Al, (0001) film, about 7 Å thick, with In for the outermost Al; DFT-PBE (remark: doubtful); work function 3.9 eV
Si3C2Ge(100) surface [Imm2], 9.7 Å film; DFT (LDA); ionization potential 5.3 eV